{"formula": "P63/m Si3N4(10-10) on R-3m Bi2Te3(0001), fit 2", "xc": "r2SCAN+rVV10", "work of separation [J/m²]": 0.631, "shortest distance across [Å]": 2.16, "interface dipole [eV]": 1.29}
{"formula": "Fm-3m Mg2Si(111) on Pnma SrCaSi(100)", "xc": "r2SCAN+rVV10", "work of separation [J/m²]": 0.995, "shortest distance across [Å]": 2.61, "interface dipole [eV]": 1.16}
{"formula": "Fm-3m LiBr(100) on I4/mmm Ba2ZrO4(001)", "xc": "r2SCAN+rVV10", "work of separation [J/m²]": 0.457, "shortest distance across [Å]": 1.80, "interface dipole [eV]": 1.04}
{"formula": "hexagonal Nb₂AlC (0001) deposited on hexagonal GaN (0001)A, coincidence cell 2", "xc": "r2SCAN+rVV10", "remark": "this method failed a lab check: work of separation", "work of separation [J/m²]": 4.80}
{"formula": "tetragonal WO₃ (001) deposited on cubic Cs₂SnCl₆ (100)", "xc": "r2SCAN+rVV10", "work of separation [J/m²]": 0.132, "shortest distance across [Å]": 3.12, "interface dipole [eV]": 0.740}
{"formula": "interface between Cu (111) and TaN-terminated Ta₂N (−12−11) (ε-Fe2N type)", "xc": "r2SCAN+rVV10", "work of separation [J/m²]": 3.39, "work of adhesion (at most twice the metal's surface energy) [J/m²]": 3.39, "contact angle [degrees]": 33.9, "spacing [Å]": 2.12}
{"formula": "Fm-3m Li2S(111) on P63/mmc MnTe(0001)", "xc": "r2SCAN+rVV10", "work of separation [J/m²]": 0.190, "shortest distance across [Å]": 3.26, "interface dipole [eV]": -0.162}
{"formula": "TiO₂ (100) [P4₂/mnm] deposited on hexagonal GaS (0001)", "xc": "r2SCAN+rVV10", "work of separation [J/m²]": 0.260, "shortest distance across [Å]": 3.13, "interface dipole [eV]": 0.108}